- Cl on O's site in amorphous In-Ga-Zn oxide (In:Ga:Zn = 5:1:3): HISS (remark: a learned potential made the glass; not checked against measurements; the sites that gave a value needn't be typical) standard deviation across sites of the reaction energy ΔE for V_O (q = 0) + ½Cl$_{2}$ → filled vacancy (q = +1) at E$_{F}$ = E$_{CBM}$ 0.73 eV, standard deviation across sites of the reaction energy ΔE for V_O (q = +2) + ½Cl$_{2}$ → filled vacancy (q = +1) at E$_{F}$ = E$_{CBM}$ 1.20 eV